Computed values

Compound	Case	Functional	Remark	C_Q(¹⁷O) [MHz]
a-InGaZnO4	O atom (bonded to 2 Ga and 1 Zn; 3.42 Å from the defect) at an O vacancy holding one H (charge +1; as H on metal; the missing O was bonded to 1 Ga and 2 Zn; nearest metals Zn at 1.9 Å, Zn at 2.1 Å, Ga at 2.1 Å, Zn at 2.8 Å and In at 3.3 Å)	LAK on r2SCAN geometries	such values missed their lab check; a learned potential made the glass; includes a lasting rearrangement of the glass	4.58